Calculated properties

crystal	symmetry	case	functional	remark	result
Ni2Se3S	-	neutral Se_Ni center (next to 2 S and 4 Se) in a sheet, 36-atom supercell, elemental reference states	HSE06	doubtful: it includes the strain energy of another functional's geometry	formation energy 2.17 eV
Hf-Ag-Zn compound Hf2AgZn2	P4/mbm, tetragonal	neutral N_i center, 30-atom simulation cell	r²SCAN	-	largest shift of a host atom 0.379 Å
Nb6TeS	Pm-3, cubic	-	vdW-DF3-opt2	-	density of states within about 0.4 eV of the Fermi level 0.575 states/eV per atom; highest zone-centre vibration of the computed cell 276.7 cm⁻¹
In7P5As2	I-4m2	Zn substituting for In (site 2 of 4), 1 in 14	LDA	-	computed gap between filled and empty levels 0.000 eV
In2GaPSb2(100)	I-4m2, tetragonal	t_film = 8.7 Å	r²SCAN	-	surface energy 0.51 J/m2
Ni2AgAl3	P3m1	(11-20) surface, 8.3 Å film	HSE06	doubtful: it includes the strain energy of another functional's geometry	surface energy 1.38 J/m2
Ni2V2O7 (nickel vanadium oxide)	C2/m, monoclinic	-	PET-OMat-S (machine-learned potential)	-	shear modulus (Hill average) 47.17 GPa; Young's modulus (Hill average) 125.1 GPa; Poisson's ratio (Hill average) 0.326; longitudinal speed of sound in a polycrystal 6.706 km/s; transverse speed of sound in a polycrystal 3.406 km/s; elastic Debye temperature 492.4 K
Hf-Pd-Zn compound HfPdZn2	F-43m, cubic	-	PBEsol	-	volume 15.5 Å³/atom
Cd5Se2STe2	Imm2, orthorhombic	-	PBEsol	-	energy of mixing from Cd5S3Te2 and Cd5Se3Te2 in the Imm2 structure 1.674 meV/atom
Mg2SiO4	Fd-3m	Cu substituting for Si, 1 in 8	r²SCAN	-	substitution energy 9.93 eV
Hf3Zn3N (hafnium zinc nitride)	Fd-3m, cubic	Ga_Zn center (12-fold site), 1 of 12 replaced	MACE-MPA-0 (machine-learned potential)	-	substitution energy -0.38 eV
Ba-Ca-Mg-Sn compound BaCa2Mg2Sn2	R-3m, rhombohedral	-	r²SCAN	-	density of states within about 0.4 eV of the Fermi level 0.214 states/eV per atom